DFT results

Ti2Sn (space group Cmcm), 119Sn Mössbauer spectrum; r2SCAN; Sn isomer shift δ (vs. CaSnO3 or SnO2): 1.65 mm/s; quadrupolar splitting for Sn: 0.36 mm/s; Vzz at the Sn nucleus: -3.86 ×10²¹ V/m²; EFG asymmetry (Sn): 0.90
RbKCuBr4 (space group P21/m); r²SCAN+U+rVV10; mean-field ordering temperature: 205 K; Curie–Weiss θ: -202 K; spin-wave bandwidth: 107 meV; maximum spin-wave velocity: 110 km s⁻¹
Rb2AgRhF6 (space group Fm-3m); r2SCAN; calculated direct band gap: 2.05 eV
BaSr2Hf2O7 (space group I4/mmm); r2SCAN; incompressibility: 145 GPa